crystal & space group & case & functional & remark & result & experiment \\
\hline
GeBi2Se2Te2(10-11) surface & R-3m & 10.7 Å thin film & r2SCAN & doubtful: it includes the strain energy of another functional's geometry & γ_surf 0.1 J/m2 & - \\
Al2Zn & P-3m1 & - & PBE+D3 & - & mean density of states in a window of roughly ±0.4 eV centred on EF 0.378 states/eV per atom & - \\
Ta2O5(010) surface & Cmmm & 13.0 Å thin film & PBEsol & - & electron affinity (EA) 4.7 eV & Ta2O5 (phase not stated): electron affinity 3.3 eV \\
HfNbN2 & P3m1 & neutral Nb vacancy, 36-atom cell & PBE & doubtful: the average over energy may be far from the value at the Fermi level itself, and can even change the other way & mean density of states in a window of roughly ±0.4 eV centred on EF 0.340 states/eV per atom & - \\